Compound & Space group & Functional & Result \\
\hline
Sr3Ce2ZrP6 & C2/m & r2SCAN+rVV10 & avg. Bader charge (Sr) 1.42 e; avg. Bader charge (Ce) 1.71 e; avg. Bader charge (Zr) 1.93 e; avg. Bader charge (P) -1.60 e \\
FeO7P2 & #9 & r2SCAN+U & avg. Bader charge (Fe) 2.06 e; avg. Bader charge (P) 3.89 e; avg. Bader charge (O) -1.41 e \\
LiScGeS3 & P21/m & r2SCAN+rVV10 & avg. Bader charge (Li) 0.90 e; avg. Bader charge (Sc) 1.84 e; avg. Bader charge (Ge) 0.84 e; avg. Bader charge (S) -1.20 e \\
Ba3S8V2 & #166 & r2SCAN+rVV10 & avg. Bader charge (Ba) 1.54 e; avg. Bader charge (V) 1.62 e; avg. Bader charge (S) -0.98 e \\